Computed values

MnFe3Ni8 (F222), Mo substituting for Fe (next to 12 Ni), 1 in 9 by r2SCAN+rVV10 (remark: doubtful: it includes the strain energy of another functional's geometry) => substitution energy E_sub 0.6 eV
W2Mo2Ru10AgIr (Imm2) by PBEsol => calculated VBM–CBM gap 0.0 eV
intermetallic FeGaAl (I4mm), (100) face, film thickness 12.1 Å by LDA (remark: doubtful: it includes the strain energy of another functional's geometry) => surface formation energy 2.8 J m⁻²
Pd2Ni (I4/mmm) by PBEsol => a 2.707 angstrom, c-axis length 10.88 angstrom, mass per unit volume 11.31 g/cm^3, avg. NN distance rNN 2.570 angstrom, shortest interatomic distance 2.570 angstrom
Bi2SO6 (C2/c) by r2SCAN => a 14.24 angstrom, b lattice parameter 4.223 angstrom, c-axis length 8.187 angstrom
CaHfCu4Al2 (P-6m2), W substituting for Hf, 1 in 4 by PBEsol => substitution energy E_sub 2.1 eV
MgPd5Te (P4/mmm) by r2SCAN => a 4.026 angstrom, c-axis length 7.327 angstrom
pyrite-type GeN2 (Pa-3), Rh substituting for Ge, 1 in 16 by optB86b-vdW (remark: doubtful: the moment doesn't fit the electron count, so bands are partly filled on this k-mesh) => total spin moment per cell 0.588 Bohr magnetons, largest local magnetic moment (spin contribution) 0.197 Bohr magnetons
intermetallic Ta3WMo2 (Cmmm), (100) face, film thickness 11.5 Å by r2SCAN => WF 4.8 eV
strontium lanthanum cobalt hydride SrLaCoH6 (F-43m), Fe_Co, sublattice concentration 1/8 by vdW-DF2 => near-Fermi-level density of states (DOS, window half-width ≈ 0.4 eV) 0.296 states/eV per atom, spin polarisation of the electronic states near the Fermi level 11.78 %, total spin moment per cell 8.191 Bohr magnetons, largest local magnetic moment (spin contribution) 0.808 Bohr magnetons
Sr2Au3Zn4Al (C222), Ga substituting for Zn (site 2 of 3), 1 in 12 by r2SCAN => near-Fermi-level density of states (DOS, window half-width ≈ 0.4 eV) 0.420 states/eV per atom
potassium sodium iodide KNa4I5 (Immm), (100) face, film thickness 4.6 Å by HSE12 => calculated VBM–CBM gap 4.8 eV
tetragonal scheelite BVO, Y_V, 25% Y-doped by HISS+SOC => calculated largest energy gap near the Fermi level 3.140 eV, calculated occupied-unoccupied gap 3.140 eV
intermetallic SrCa8Mg4 (C2/m) by r2SCAN => a 13.78 angstrom, b lattice parameter 12.02 angstrom, c-axis length 6.743 angstrom
SrPdMnGe2 (I-4m2), (100) surface, 8.5 Å film by HSE06 => WF 3.9 eV
Mg2ScSn3, (100) film, about 9 Å thick ({110} on the underlying tetragonal axes), with Zn for the outermost Mg by LDA => WF 4.3 eV